First-principles data

formula  case  functional  remark  passivation reaction energy (negative if exothermic) exchanging atoms with O2 molecules and N2 molecules (Fermi level at mid-gap of Al0.25Ga0.75N) [eV]
an N dangling bond (backed by two Si) with O in place of the N near the interface of Si3N4 on the polar faces of Al0.25Ga0.75N  1.8 Å into the amorphous Si3N4 from interface 2, the N face, (000-1), of Al0.25Ga0.75N against Si3N4  HISS  one site in one model; not checked against measurements  -4.45